{"formula": "Co₅Ta", "sg": "Cmmm", "xc": "r2SCAN", "volume [Å³/atom]": 11.7}
{"formula": "GeNi", "sg": "C2/m", "xc": "r2SCAN", "interband ε2 (0.5 eV)": 65, "interband ε2 (0.75 eV)": 36, "interband ε2 (1 eV)": 28, "interband ε2 (1.25 eV)": 24, "interband ε2 (1.5 eV)": 21, "interband ε2 (2 eV)": 18}
{"formula": "Cu₄P₃Sr", "sg": "P4/mmm", "xc": "r2SCAN", "plasma frequency [eV]": 4.18, "rms Fermi velocity [×10⁵ m/s]": 6.16, "resistivity times mean free path [×10⁻¹⁶ Ω m²]": 17.9, "lowest plasma frequency [eV]": 4.15, "highest plasma frequency [eV]": 4.20, "resistivity times mean free path along best axis [×10⁻¹⁶ Ω m²]": 17.8}
{"formula": "Ag₂GeTe₄Zn", "sg": "I-4", "xc": "r2SCAN+rVV10", "electron density of states mass [m_e]": 0.15, "effective density of conduction states at 300 K [per cm³]": 1.5e+18, "distance to the next conduction band [eV]": 1.36, "hole mass [m_e]": 0.36, "hole density of states mass [m_e]": 0.41, "effective density of valence states at 300 K [per cm³]": 6.5e+18}
{"formula": "SrCa2MgBr8", "sg": "P2/m", "xc": "r2SCAN+rVV10", "electron density of states mass [m_e]": 0.45, "effective density of conduction states at 300 K [per cm³]": 7.6e+18, "distance to the next conduction band [eV]": 0.43, "hole mass [m_e]": 3.4, "hole density of states mass [m_e]": 3.7, "effective density of valence states at 300 K [per cm³]": 1.8e+20}
{"formula": "EuMg2Si2", "sg": "I4/mmm", "xc": "r2SCAN", "mean interband ε2 from 800 to 2500 nm": 18}
{"formula": "trigonal Te", "sg": "P3₁21", "xc": "r2SCAN", "r2SCAN gap without the coupling [eV]": 0.32, "observed": "band gap 0.34 eV (hexagonal)"}
{"formula": "Mo₃Nb₃V₂", "sg": "Immm", "xc": "r2SCAN", "volume [Å³/atom]": 15.9}
{"formula": "Mn₆Nb₅Ti", "sg": "Immm", "xc": "r2SCAN", "interband ε2 (0.5 eV)": 8.7, "interband ε2 (0.75 eV)": 6.3, "interband ε2 (1 eV)": 15, "interband ε2 (1.25 eV)": 23, "interband ε2 (1.5 eV)": 34, "interband ε2 (2 eV)": 48}
{"formula": "Y3Mg3Pd2Zn", "sg": "P-62m", "xc": "r2SCAN", "volume [Å³/atom]": 21.9}
{"formula": "Ga₄Ir₂Ru", "sg": "I4/mmm", "xc": "r2SCAN", "colour CIELAB (L*)": 82, "colour CIELAB (a*)": -3, "colour CIELAB (b*)": 3, "colour CIELAB (C*)": 5}
{"formula": "CH3NH3SnCl3", "sg": "Pm", "xc": "r2SCAN+rVV10", "electrons per atom (filled shells, N 2p)": 3.7, "band centre from the valence band top (filled shells, N 2p) [eV]": -9.23, "electrons per atom (filled shells, H 1s)": 0.5, "band centre from the valence band top (filled shells, H 1s) [eV]": -7.21, "electrons per atom (filled shells, Sn 5s)": 1.9, "band centre from the valence band top (filled shells, Sn 5s) [eV]": -5.12}